RuPt3 [Pm-3m] by r²SCAN → compression modulus 288 GPa
yttrium palladium antimonide (YPd<sub>2</sub>Sb) [P6<sub>3</sub>/mmc] by PET-OMat-S (machine-learned potential) → compression modulus 100 GPa
CuGa2Te4 [P-42m] by GGA-PBEsol → compression modulus 39 GPa
intermetallic IrCu<sub>3</sub>Al<sub>4</sub> [P4/mmm] by MACE-MPA-0 (machine-learned potential) → compression modulus 147 GPa